First-principles data

Task: estimate the DFT (LDA) result for BiMgS₂I (space group C2/m, monoclinic).
Answer: formation enthalpy -0.95 eV per atom

Task: estimate the SevenNet-0 (machine-learned potential) result for CsNaTe (space group F4̄3m, cubic).
Answer: formation enthalpy -0.89 eV per atom